[DFT (PBEsol)] indium(II) selenide (InSe) (space group Pnnm), (0 1 0) surface plane, slab thickness = 11.1 Å: surface energy = 0.58 J/m²
[MACE-MPA-0 (machine-learned potential)] VNbO4 (space group I-4m2), (100) surface, 7.7 Å film: surface energy = 0.69 J/m²
[DFT-LDA] AsGaInP(11-20) (space group P3m1), slab thickness = 8.3 Å (remark: doubtful: it includes the strain energy of another functional's geometry): surface energy = 0.67 J/m²
[DFT (PBE)] C3NbTaTi(0 1 0) (space group Imm2), slab thickness = 6.7 Å: surface energy = 1.50 J/m²